{"compound": "tin(IV) sulfide", "space_group": "Pnnm", "method": "r²SCAN50", "calculated band-gap energy [eV]": 2.2, "experimental value": "SnS2 (hexagonal, P-3m1): band gap 2.3 eV"}
{"compound": "MoPdV2", "space_group": "P4/mmm", "method": "PBEsol", "softest optical mode frequency at q = 0 (negative if unstable) [cm⁻¹]": 138.8}
{"compound": "AsBa2O6Ta", "space_group": "Fm-3m", "method": "MACE-MPA-0 (machine-learned potential)", "mean atomic volume [Å³ per atom]": 15}
{"compound": "L12 TiAl3", "space_group": "Pm-3m", "system": "+1% uniaxial strain along [110], other dimensions held", "method": "vdW-DF3-opt1", "N(E) within ~0.2 eV of E_F [states/eV per atom]": 0.593, "avg. Fermi velocity v_F [10⁵ m/s]": 5.151, "strain energy E_s [meV per atom]": 1.001, "applied uniaxial stress (σ > 0 for tension) [GPa]": 2.016}
{"compound": "InPS3", "space_group": "Immm", "method": "r2SCAN", "mean atomic volume [Å³ per atom]": 25}
{"compound": "BaIrCl6", "space_group": "R-3m", "method": "SCAN", "N(E) within ~0.2 eV of E_F [states/eV per atom]": 0.438, "spin polarization near the Fermi level [%]": -90.36, "largest local magnetic moment (spin contribution) [Bohr magnetons]": 0.564}
{"compound": "FeP2RhSr", "space_group": "I-4m2", "method": "LDA (VWN)", "N(E) within ~0.2 eV of E_F [states/eV per atom]": 0.421}
{"compound": "aluminum monotelluride", "space_group": "F-43m", "method": "LDA", "E_form [eV per atom]": 0.1}
{"compound": "AlGaMgO4", "space_group": "R3m", "method": "HSE06", "calculated band-gap energy [eV]": 4.8}
{"compound": "Cr4TaTi", "space_group": "F-43m", "method": "RPA@r²SCAN", "E_form [eV per atom]": -0.1}
{"compound": "KNaCdSnS4", "space_group": "I-4", "method": "LDA", "remark": "doubtful: it relaxed to a cell whose proportions differ from the given one's by over 8%", "harmonic mean of the directional hole effective masses [m₀]": 0.776}
{"compound": "CoRu3", "space_group": "P4/mmm", "method": "r2SCAN", "N(E) within ~0.4 eV of E_F [states/eV per atom]": 1.208, "Γ-point frequency of the computational cell's topmost phonon branch [cm⁻¹]": 245.5}